Calculated properties

r2SCAN meta-GGA predicts that tetragonal Ga2Ru4FeMn (P4/mmm) has a ΔE_f of -0.28 eV per atom.
r2SCAN meta-GGA gives tetragonal Zn4CuPt3Sr2 (P-4m2) a ΔE_f of -0.62 eV per atom.
r2SCAN meta-GGA gives tetragonal Pt2Zr2Mg (P4/mbm) a ΔE_f of -0.98 eV per atom.
r2SCAN+U predicts that Tl2MnVF6 (Fm-3m) has a ΔE_f of -2.59 eV per atom.
r2SCAN meta-GGA gives tetragonal Zn2Sr3Ba (P4mm) a ΔE_f of -0.13 eV per atom.
r2SCAN meta-GGA predicts that orthorhombic Al3Ir2Ti (Pmc21) has a ΔE_f of -0.86 eV per atom.
r2SCAN+U+rVV10 predicts that C4H20MnN2O10S2 (P-1) has a ΔE_f of -0.81 eV per atom.
r2SCAN meta-GGA predicts that trigonal HfNaKF6 (P-31c) has a ΔE_f of -3.66 eV per atom.
r2SCAN meta-GGA predicts that Yb2ScNbO6 (Fm-3m) has a ΔE_f of -3.23 eV per atom.
r2SCAN meta-GGA gives monoclinic PdLi2Na2O4 (C2/m) a ΔE_f of -1.43 eV per atom.
r2SCAN meta-GGA predicts that BaPdSnGe2 (I4mm) has a ΔE_f of -0.59 eV per atom.
r2SCAN meta-GGA predicts that TaVPd4 (C2/m) has a ΔE_f of -0.39 eV per atom.